DFT results

With HISS, we obtain for an O vacancy holding one H in amorphous In-Sn oxide (In:Sn = 9:1) (mean over sites) (remark: a learned potential made the glass; not checked against measurements; some of its traps are shallow in r2SCAN, and may ionise in a larger cell; leaves out sites that trap nothing; at some sites another trap is over 1 eV lower) a transition level below conduction band (+1/-1) of -1.29 eV and a transition level below conduction band (+1/-1, after any downhill hop at each charge) of -1.30 eV.